{"compound": "alpha-La3Al11", "method": "r²SCAN", "lanthanum 5d density of states at the Fermi energy per eV per lanthanum atom": 0.31, "lanthanum 4f density of states at the Fermi energy per eV per lanthanum atom": 0.088, "aluminum 3p density of states at the Fermi energy per eV per aluminum atom": 0.15}
{"compound": "CaIrZn11", "space_group": "C2/m", "method": "r²SCAN", "calcium 3d density of states at the Fermi energy per eV per calcium atom": 0.75, "iridium 5d density of states at the Fermi energy per eV per iridium atom": 0.57, "zinc 3d density of states at the Fermi energy per eV per zinc atom": 0.009}